## Ca₂NiWO₆ (P2₁/c), (101̄) slab, O-terminated, with O beneath
r2SCAN+U results
shift of the outer O atoms toward the vacuum, relative to the slab midplane: -0.04 angstrom

## SrHfPt (P4/nmm), (103) slab, Sr-terminated, with Pt (out of HfPt), Hf (out of HfPt) and Sr beneath
r2SCAN results
shift of the outer Sr atoms toward the vacuum, relative to the slab midplane: -0.01 angstrom

## LaCo₂Ge₂ (I4/mmm), (101) slab, terminated by half a plane of La, with Co beneath
r2SCAN results
shift of the outer La atoms toward the vacuum, relative to the slab midplane: -0.26 angstrom

## NiPt8 (I4/mmm), (110) surface, ending in 3 Pt over NiPt2
r2SCAN results
shift of the outer Pt atoms toward the vacuum, relative to the slab midplane: -0.06 angstrom

## ZrPdSb (Pnma), (210) slab, Sb-terminated, with Zr beneath
r2SCAN results
shift of the outer Sb atoms toward the vacuum, relative to the slab midplane: 0.07 angstrom